First-principles data

- CaLaRu4Si4 (space group P4/mmm, No. 123): r²SCAN average formation energy E_f for a vacancy set 2.89 eV